intermetallic MnNi₆Zn (space group No. 187) by DFT (PBEsol) -> volume 11 Å³/atom
Nb2 Si4 Ta1 W4 Zr1 (space group No. 38) by MS-B86bl -> volume 15 Å³/atom